hexagonal hafnium diboride (P6/mmm), Y diffusion by exchange with a vacancy, Hf sublattice, paired with V_Hf, rich limits at the elemental references or the onset of spontaneous vacancy formation, other compounds not considered / DFT-r2SCAN (remark: this method missed its lab check; may not be converged with the cell's size; diffusion in real samples may be far faster) / E<sub>a</sub> for diffusion, equilibrium c<sub>v</sub>, Hf-rich: 11.33 eV / E<sub>a</sub> for diffusion, equilibrium c<sub>v</sub>, B-rich: 8.12 eV
gallium vacancy near the heterointerface of pseudomorphic Al<sub>0.5</sub>Ga<sub>0.5</sub>N grown on GaN(0001), in Al<sub>0.5</sub>Ga<sub>0.5</sub>N, 1.6 Å from interface 1 (GaN (0001), Ga face, against Al<sub>0.5</sub>Ga<sub>0.5</sub>N), 4 N first neighbours / DFT-HSE06 (remark: one site in one model; this method missed its lab check) / effective correlation energy U for defect charge q = -1: 0.38 eV / effective correlation energy U for defect charge q = -2: 0.42 eV
OH⁻-induced splitting of the Si–N bond of the water-solvated silicon nitride cluster SiF<sub>3</sub>-N(SiH<sub>3</sub>)<sub>2</sub>, 1 M etchant, 6 more waters treated explicitly, associative channel, distinct from the lowest-lying path found / PBE0-D3(BJ)/SMD//B3LYP-D4 (remark: this method missed its lab check; rough, as a constrained structure stands in for a saddle; ωB97M-V's Si-N barriers are far below those from measured etch rates) / largest free energy barrier at 25 °C measured from the reactants or any preceding minimum: 78.1 kJ/mol
wurtzite zinc oxide (P6<sub>3</sub>mc), defect pair of an Ag substitutional on Zn and a Si substitutional on Zn, charge +2, spin 1/2, about C1 symmetry, nucleus: Zn with 4 O at 1.96 to 1.98 Å, 3.1 Å from the atom with the most spin / DFT-HSE06 (remark: the isotropic part lacks core polarization) / principal component of A(⁶⁷Zn) with the smallest absolute value: -5.33 MHz / principal component of A(⁶⁷Zn) with the second-largest absolute value: -6.09 MHz / ⁶⁷Zn HFC tensor eigenvalue of greatest magnitude: -9.36 MHz
monoclinic hafnium oxide (P2<sub>1</sub>/c), defect pair of a F substitutional on O and a Sc substitutional on Hf, ground-state structure at each charge state q / HSEsol (remark: the supercell may bias an open shell's anisotropy; not checked against measurements) / lowest principal value of the force dipole tensor at defect charge q = +1, Fermi level at the top of the valence band (positive when it dilates the crystal): -1.2 eV / middle eigenvalue of the elastic dipole tensor, charge state +1, E<sub>F</sub> at the valence band maximum (positive for lattice expansion): 0.0 eV / P<sub>1</sub> in the +1 charge state for E<sub>F</sub> = E<sub>v</sub> (elastic dipole principal values ordered P<sub>1</sub> ≥ P<sub>2</sub> ≥ P<sub>3</sub>, positive for dilatation of the crystal): 1.1 eV
bare (110)-oriented copper surface, ordered monolayer of the amine C18H39N (R-NH2 → RNH2*, R = octadecyl), surface density 4.46 molecules per nm², 2 in each cell / r²SCAN+rVV10 on rev-vdW-DF2 geometries (remark: not checked against measurements; a thicker slab binds a little more weakly) / monolayer formation energy per molecule from the uncoated substrate and the vapor (negative values favorable): -2.41 eV
(100)-oriented Si<sub>0.5</sub>Ge<sub>0.5</sub> with a 2×1 surface whose dimer atoms each carry one F, etch step (*Ge)(*Si)(*SiF)GeF + H(g) → (*Ge)(*SiF)GeHF + *Si• (H• breaking the Ge-Si back bond, from the Ge side), at a site with one Ge that starts bonded to F at 1.75, Si at 2.40, Si at 2.47 and Ge at 2.44 Å, whose 2.40 Å bond breaks, 1.22 nm² cell / r²SCAN+rVV10 (remark: one random arrangement of the alloy) / r(Ge–H) (newly formed bond, product): 1.54 Å
cubic titanium carbide (Fm-3m), Pd<sub>i</sub> migration / RPBE on r²SCAN geometries (remark: not checked against measurements) / 3D migration barrier: 2.92 eV / formation energy of the highest transition state for Pd migration, referenced to bulk Pd: 9.09 eV / true interstitial energy above the ground-state configuration on a host lattice site: 2.72 eV / activation energy for migration as a true interstitial, with no stop on a host atom's site: 0.57 eV
zinc blende AlN co-doped with 16.7% Li and 16.7% Ta on the cation sites, stress-free, Al<sub>32</sub>Li<sub>8</sub>Ta<sub>8</sub>N<sub>48</sub> SQS supercell, one configuration / r²SCAN+rVV10 / cell volume normalized per cation site: 22.32 Å^3
hydroxylated bixbyite Y<sub>2</sub>O<sub>3</sub>(111) surface with 3.1 bridging OH groups per nm², Hf atom (in Cl3Hf; bonded to 3 Cl, and to 3 O of the surface) of reacted HfCl4 (split into Cl3Hf (on O and Y) and Cl (on Y)), adsorbed at a surface density of 0.52 × 10¹⁴ per cm² / PBEsol ΔSCF on r²SCAN+rVV10 geometries (remark: its lab check passed, but had no case like this; its calibration, in a metal, may not carry over; other products may be lower; less sure for a transition metal in a compound) / Hf 4f7/2 BE (vs. E<sub>vac</sub> of the adsorbate-free surface, one-point calibration to experiment): 19.87 eV
BaTiO<sub>3</sub> perovskite (1 Sc replacing Ti, 1 H interstitial, 8-f.u. cell), zero-stress geometry in P1, lowest-energy atomic arrangement found, axes chosen so that a<sub>pc</sub> ≤ b<sub>pc</sub> ≤ c<sub>pc</sub> / r²SCAN+rVV10 (remark: not checked against measurements) / unit-cell edge length a: 4.000 Å / b lattice parameter: 4.035 Å / cell parameter along the c axis: 4.078 Å / V/Z: 65.81 Å^3 / mean interoctahedral B–X–B bond angle: 172.9 degrees / largest deviation of α, β or γ from 90°: 0.3 degrees
Si-F cleavage by OH⁻(aq) in Si(OH)<sub>3</sub>-F, 1 further explicit water, etchant at 1 mol/L, associative path / PBE0-D3(BJ)/SMD//B3LYP-D4 (remark: this method missed its lab check; with so few waters the barrier may be far off) / largest free energy barrier at 25 °C measured from the reactants or any preceding minimum: 48.4 kJ/mol / lg(k/s⁻¹) per bond from Eyring theory at 25 °C and c(etchant) = 1 mol/L: 4.3